Computed values

According to ωB97M-V//ωB97X-D3(BJ), the gas-phase dissociation Mo(NMe2)2⁺ → Mo(NMe2)⁺ + NMe2 (remark: not checked against measurements) has a ΔE_diss(0 K) of 3.41 eV. At the ωB97M-V//r2SCAN+rVV10 level, RuCpEt(CO)2 adsorbed on bare monoclinic WO3(001) (coverage 0.92 per nm², intact) (remark: not checked against measurements) shows a ΔE_ads (negative means binding) of -1.01 eV. At the r2SCAN ΔSCF on r2SCAN+rVV10 geometries level, a Cl atom (bonded to Al, and to Hf of the surface; one of 2 alike) of intact adsorbed AlCl3 on hydroxylated m-HfO₂(-111) slab with 2.3 singly coordinated and 2.3 bridge-bonded OH groups per nm² of surface (coverage 0.76 per nm²) (remark: its lab check passed, but had no case like this) shows a BE(Cl 2p3/2) relative to E_vac of the surface prior to adsorption (single-line experimental calibration) of 203.82 eV. According to rev-vdW-DF2, CHCN(ads) on NiSi₂(111) with Si termination (remark: this method missed its lab check) has an energy of formation from CH₄(g), NH₃(g) and H₂(g) of 3.60 eV. At the harmonic transition-state theory on rev-vdW-DF2 level, the reaction Ru(C6H6)(chd)* → Ru(cyclo[CH2CHCHCHCHCH])(C6H6)* + H* on Ru(0001) precovered with 7.5 H per nm² (1.59 nm² cell, chd: 1,3-cyclohexadiene) (remark: this method missed its lab check on clean surfaces' barriers; may be too fast, as any rise to the separated fragments isn't counted) shows a log10(k1/s⁻¹), forward step, T = 200 °C of 1.1, a log10(k1/s⁻¹), forward step, T = 300 °C of 3.1 and a log10(k1/s⁻¹), forward step, T = 400 °C of 4.6. According to HSE06 on r2SCAN geometries, an O atom (bonded to 3 In; 3.53 Å from the defect) at interstitial H (charge -1; as H on metal; nearest metals Zn at 1.7 Å, Zn at 1.7 Å, In at 3.0 Å, In at 3.2 Å and Ga at 3.3 Å) in a-In–Ga–Zn–O with cation ratio In:Ga:Zn = 3:1:2 (remark: such values missed their lab check; a learned potential made the glass; the structure isn't a minimum in HSE06; usually not the lowest form at this charge; includes a lasting rearrangement of the glass) has a ¹⁷O quadrupole coupling constant (C_Q) of 6.33 MHz. According to r2SCAN with a full core hole, an O atom (neighbours Ga at 1.93 Å (which has 5 O), In at 2.09 Å (5 O), In at 2.13 Å (4 O), In at 2.50 Å (7 O)) in a-In–Ga–Zn–O with cation ratio In:Ga:Zn = 10:1:1 (defect-free, quenched sample 3, 1 eV broadening, energy scale calibrated to ZnO's measured peak) (remark: such values missed their lab check; a learned potential made the glass) has a leading-edge position of the O K-edge XAS at σ_abs = 0.25 Mb of 531.88 eV, a centroid energy of the O K-edge absorption spectrum between 528 and 548 eV of 538.53 eV, an O K-edge NEXAFS peak position (1st of 2) of 535.6 eV and an energy of the 2nd of 2 maxima in the oxygen K-edge X-ray absorption spectrum of 539.4 eV. At the HISS level, an oxygen self-interstitial (Oᵢ) in bixbyite diindium trioxide (net spin 1 μB at charge -1 and 0 μB at charge -2) (remark: one charge is never the lowest (negative U); the host also self-traps holes; such values missed their lab check) shows a vertical luminescence energy for valence-band hole capture, initial defect charge -2 of 1.13 eV. According to binary-encounter-Bethe (BEB) theory on Hartree-Fock orbitals with an ωB97M-V threshold, gaseous Cu(acac) (name: (acetylacetonato)copper) (remark: not checked against measurements; its ionization threshold is unsure; Hartree-Fock's electronic state may differ from DFT's) has a total ionization cross section at an incident electron energy of 70 eV of 15.8 Å², a total ionization cross section at an incident electron energy of 100 eV of 16.2 Å², a total ionization cross section at an incident electron energy of 200 eV of 14.2 Å², a total ionization cross section at an incident electron energy of 500 eV of 9.14 Å² and a total ionization cross section at an incident electron energy of 1000 eV of 5.79 Å². According to RPBE ΔSCF on r2SCAN+rVV10 geometries, an In atom (in CH3In; bonded to C, and to 2 Ni and 2 Si of the surface) of reacted InMe3 (split into CH3In (on Ni and Si) and 2 × CH3 (on Si)) on bare NiSi(010), in the setting Pnma, whose b is the shortest axis (coverage 0.89 per nm²) (remark: not checked against measurements; the thin slab distorts; the surface is metastable, as it has a lower form; other products may be lower) has a core-level In 3d5/2 binding-energy shift (relative to In bonded to 3 C in gaseous InMe3, after adding the adsorbate-free surface's work function) of -1.99 eV. At the LAK with a full core hole on r2SCAN geometries level, an O atom (neighbours In at 2.03 Å (which has 4 O), In at 2.12 Å (5 O), In at 2.25 Å (5 O), In at 2.30 Å (6 O); 1.85 Å from the defect) at an O vacancy (charge +2; the missing O was bonded to 2 In and 1 Zn; nearest metals In at 2.3 Å, In at 2.4 Å, Zn at 2.8 Å, In at 2.8 Å and In at 3.1 Å) in a-In–Ga–Zn–O with cation ratio In:Ga:Zn = 2:1:2 (1 eV broadening, energy scale calibrated to ZnO's measured peak) (remark: not checked against measurements; a learned potential made the glass) shows an O K-edge XAS peak cross-section (1st of 3 peaks) of 1.30 Mb, a X-ray absorption cross-section σ at the 2nd of 3 O K-edge peaks of 0.50 Mb and an O K-edge absorption cross section at the 3rd of 3 peaks of 0.56 Mb. According to PBEsol ΔSCF on r2SCAN+rVV10 geometries, a W atom (in Cl4W; bonded to 4 Cl, and to N of the surface) of the adsorbed product of the step N-H* + WCl5 → N-WCl4* + HCl on β-Si₃N₄(0001) (6.0 NH₂/nm², 6.0 NH/nm²) (coverage 0.67 per nm²) (remark: not checked against measurements; the product may have lower forms; about the mean of a spin-split line; less sure for a transition metal in a compound) has a W 4f7/2 core-level shift with respect to W bound to 6 F atoms in gaseous WF₆ of -8.16 eV.